CuMnTe2 (No. 115), neutral antisite manganese on the tellurium sublattice, 32-atom cell, μ_i = μ_i(pure element) by LDA (remark: doubtful: it includes the strain energy of another functional's geometry) -> ΔE_f 3.81 eV
Al6AsGaP6 (No. 160), neutral fluorine interstitial defect, 42-atom cell, μ_i = μ_i(pure element) by SevenNet-l3i5 (machine-learned potential) -> ΔE_f -2.76 eV
ordered CdSe0.75Te0.25 (No. 38), neutral selenium-site vacancy (site 2 of 2), 32-atom cell, μ_i = μ_i(pure element) by HSE (remark: doubtful: it includes the strain energy of another functional's geometry) -> ΔE_f 2.94 eV
InGa6Sb7 (P1), neutral Sb interstitial, 28-atom cell, from the pure elements by SCAN (remark: doubtful: it includes the strain energy of another functional's geometry) -> ΔE_f 3.10 eV
Co6MnP4 (No. 187), neutral cobalt-site vacancy (11-fold site), 33-atom cell, μ_i = μ_i(pure element) by r²SCAN+rVV10 (remark: doubtful: it includes the strain energy of another functional's geometry) -> ΔE_f 1.07 eV
CaGa4O8Sr (No. 44), neutral fluorine interstitial defect, 28-atom cell, μ_i = μ_i(pure element) by r²SCAN -> ΔE_f -1.14 eV
Cu6Pt (No. 166), neutral copper-site vacancy (site 1 of 3), 28-site supercell, μ_Cu at the Cu-rich limit by SG4 (remark: doubtful: it includes the strain energy of another functional's geometry) -> ΔE_f 1.22 eV
Ni3PdSn4Sr2 (No. 115), neutral antisite nickel on the tin sublattice (site 3 of 3), 30-atom cell, μ_i = μ_i(pure element) by AM05 (remark: doubtful: it includes the strain energy of another functional's geometry) -> ΔE_f 2.17 eV
Bi2La7N2Sb (No. 139), neutral lanthanum-site vacancy (site 3 of 3), 24-atom cell, μ_i = μ_i(pure element) by GGA-PBEsol -> ΔE_f 1.73 eV
Fe2Mg (No. 194), neutral iron-site vacancy (site 2 of 2), 36-site supercell, μ_Mg at the Mg-rich limit by r²SCAN -> ΔE_f 1.57 eV
BaMg11Zn (No. 2), neutral antisite zinc on the magnesium sublattice (next to 8 Mg and 2 Zn), 26-atom cell, μ_i = μ_i(pure element) by MACE-MPA-0 (machine-learned potential) -> ΔE_f -0.15 eV
AsK2Pb2Sb (No. 156), neutral antimony interstitial, 24-atom cell, μ_i = μ_i(pure element) by LAK (remark: doubtful: it includes the strain energy of another functional's geometry) -> ΔE_f 2.33 eV
Hf3Cu6Ga5 (C2/m), neutral Hf vacancy (12-fold site), 28-atom cell, from the pure elements by r²SCAN+SOC (remark: doubtful: it includes the strain energy of another functional's geometry) -> ΔE_f 2.88 eV
InNb3 (No. 123), neutral antisite niobium on the indium sublattice, 32-site supercell, μ_Nb at the Nb-rich limit by r²SCAN -> ΔE_f 0.26 eV
CdS7SeZn7 (No. 6), neutral cadmium interstitial, 32-atom cell, μ_i = μ_i(pure element) by vdW-DF-cx (remark: doubtful: it includes the strain energy of another functional's geometry) -> ΔE_f 3.17 eV
Al3Ti8 (No. 12), neutral titanium-site vacancy (site 1 of 4), 33-site supercell, μ_Al at the Al-rich limit by MACE-MPA-0 (machine-learned potential) -> ΔE_f 1.73 eV